Simulation summary

DFT-r2SCAN run on hexagonal PbGe2C (#187), (11-20) surface plane, t_film = 9.8 Å finished: mean density of states in a window of roughly ±0.2 eV centred on EF = 0.237 states/eV per atom
DFT-PBEsol run on tetragonal SnSi5 (#119) finished: unit-cell parameter a = 3.968 Å, lattice constant c = 16.89 Å, mass per unit volume = 3.235 g/cm³, mean distance to the closest neighbouring atom = 2.405 Å, shortest distance between non-H atoms = 2.376 Å
revPBE run on trigonal YAl2Ge2 (#164) (remark: doubtful: it includes the strain energy of another functional's geometry) finished: formation energy = -0.4 eV/atom
DFT-PBEsol run on tetragonal Fe3Co2Pt (#123), Ru_Co (site 2 of 3), 12.5% Ru doping finished: unit-cell parameter a = 3.795 Å, lattice constant c = 9.988 Å, doped-site bond distance d_avg, averaged over the 12 nearest neighbours = 2.548 Å, relative change in volume per atom = 1.623 %
EAM (force field) run on Ag, (001) surface plane, t_film = 10.4 Å finished: specific surface energy = 0.7 J/m2 [expt.: Ag (Fm-3m): mean surface energy = 1.14 J/m²]
optB88-vdW run on rhombohedral Bi2SSeTe (#160), ultrathin sheet, thickness 1 layer (remark: doubtful) finished: electron affinity χ = 4.5 eV
DFT (LDA) run on orthorhombic SnGeSe2 (#26) finished: calculated bandgap energy = 0.6 eV
DFT (LDA) run on hexagonal NbP (#187), (11-20) surface plane, t_film = 11.6 Å finished: mean density of states in a window of roughly ±0.2 eV centred on EF = 0.554 states/eV per atom
DFT (LDA) run on triclinic CdZn5Te6 (#1), neutral V_Te (site 3 of 6), 24-atom supercell, elemental reference states (remark: doubtful: it includes the strain energy of another functional's geometry) finished: E_f = 3.5 eV
PBE+D3(BJ) run on monoclinic Al2NP (#8), -2.25% biaxial strain in the (10-10) plane, indexed on the ordered cell finished: calculated energy separation between the highest filled and lowest empty states = 0.000 eV
RPBE run on trigonal CuInTe2 (#156), (11-20) surface plane, t_film = 4.4 Å finished: electron affinity χ = 3.6 eV
PBE0@PBE run on trigonal Ga3PAs2 (#156), (11-20) surface plane, t_film = 5.9 Å finished: VBM depth below vacuum = 5.9 eV
PET-MAD-S 1.6 (machine-learned potential) run on θ-TaN (P-6m2), (11-20) surface, 7.3 Å film finished: specific surface energy = 3.3 J/m2
PET-OMat-S (machine-learned potential) run on monoclinic AgAlSeTe (#9) finished: GH = 16.64 GPa, Hill-averaged Young's modulus = 44.56 GPa
DFT-PBE run on rock-salt HfN (#225), (001) surface plane, t_film = 6.7 Å (remark: doubtful: it includes the strain energy of another functional's geometry) finished: specific surface energy = 1.3 J/m2
HSE06@PBE run on β-NaFeO2-type MgSiN2, (010) surface plane, t_film = 6.5 Å finished: electron affinity χ = 2.4 eV